First-principles data

ZrTi6N7 (space group C2/m), -1.5% biaxial strain in the (001) plane | GFN1-xTB (tight binding) | E(ε) − E(0): 4.787 meV/atom | mean biaxial stress (tension positive): -6.575 GPa
ordered Hf0.5Zr0.5S2, nanosheet, uniaxially strained by +3.6% along a shortest lattice vector | CHGNet 0.3.0 (machine-learned potential) | E(ε) − E(0): 5.913 meV/atom | σ2D (uniaxial, tensile positive): 1.398 N/m
Cs2Sn2Cl3Br3 (space group P4mm, no. 99), (110)-plane biaxial strain: +0.8% | PET-OMAD-S+D3(BJ) (machine-learned potential) | E(ε) − E(0): 0.554 meV/atom | mean biaxial stress (tension positive): 0.317 GPa
ordered MgS0.5Te0.5 (space group P3m1, no. 156), (0001)-plane biaxial strain: +2%, cell clamped out of plane | SevenNet-0 (machine-learned potential) | E(ε) − E(0): 6.764 meV/atom | mean biaxial stress (tension positive): 1.794 GPa
ordered Mg0.375Zn0.625O (space group Pm, no. 6), +1% uniaxial deformation along [001] | rigid-ion Morse (force field) | E(ε) − E(0): 0.392 meV/atom | axial stress under uniaxial loading (tensile positive): 1.070 GPa
ordered Zr0.25Ti0.75O2 (space group C222, no. 21), -1.6% uniaxial deformation along [001] | rigid-ion Morse (force field) | E(ε) − E(0): 2.183 meV/atom | axial stress under uniaxial loading (tensile positive): -3.570 GPa
vacancy-ordered double perovskite Cs2PbCl6 (space group Fm-3m), +0.75% uniaxial strain along [111] | RPBE | E(ε) − E(0): 0.104 meV/atom | axial stress under uniaxial loading (tensile positive): 0.123 GPa
Li2NiMn3O8 (space group R-3m, no. 166), (0001)-plane biaxial strain: +0.5% | SevenNet-l3i5+D3(BJ) (machine-learned potential) (remark: not the ground state) | E(ε) − E(0): 0.373 meV/atom | mean biaxial stress (tension positive): 1.173 GPa